formula	space group	case	method	calculated band gap Eg [eV]
HfZr2Ti2N5	Immm	(001) surface, 15.6 Å film	DFT-HSE06	0.00
ordered LiAl0.5Ga0.5Te1.25Se0.75	P1, No. 1	-	PBE0	3.42
Nb2Co7	-	(001) thin film, thickness ≈ 12 Å, Cu substituted for the outermost Co	HSE12s	0.00
Ba2InTe4	P21/m, No. 11	(001) surface, 9.3 Å thick layer	r2SCAN+SOC	0.00
BaBePH	P3m1	-	DFT-HSE06	2.09
Al2SiS	I-42d, No. 122	(110) surface, 3.9 Å thick layer	HISS	2.22
FeCo2Pt5Ni2	P4/mmm, No. 123	(110) surface, 7.6 Å thick layer	DFT-HSE06	0.00
LiNbOsSn	F-43m	(110) surface, 11.1 Å film	HISS	0.00
Sr2IrPt	R3m	-	TM	0.00
SrHfPd2	P4/mmm	(110) surface, 9.6 Å film	DFT-r2SCAN	0.00
Sn2MnTe4	C2/m	(100) surface, 6.8 Å film	DFT-r2SCAN	0.00
Mg2ZnSSe2	Cmc21, No. 36	(100) surface, 6.2 Å thick layer	HISS+SOC	3.91